Calculated properties

Compound & Case & Theory & Remark & Log10 of the uptake rate on Mo(110) over that on SiOCH (150 °C) \\
\hline
bare Mo(110) versus methylated amorphous SiO2 (a model of SiOCH), with 2.8 Si-CH3 and 1.4 OH per nm² & initial uptake of bis(ethylcyclopentadienyl)ruthenium after the inhibitor acetic acid (100 Pa; a full layer wherever it stays), precursor at 10 Pa & transition-state theory on r2SCAN+rVV10 (no better than guessing on published processes) & this method missed its lab check on sticking probabilities; first steps on ideal surfaces, not a film's selectivity; one patch of a glass that a learned potential made; the slab may have a lower form; this approach missed its lab check on selectivity & 18.3 \\